First-principles data

compound  symmetry  theory  result
CaNbO3  Pnma  HSE06  theoretical energy gap 0.27 eV
ZnIn2O2F4  P42/mnm  r2SCAN+rVV10  total magnetic moment per atom 0.00 μB/atom
CsBaGaSnTe4  P21/c  HSE06  theoretical direct band gap 2.34 eV
K4Ba3Bi7O21  P4/mmm  r2SCAN+rVV10  total magnetic moment per atom 0.00 μB/atom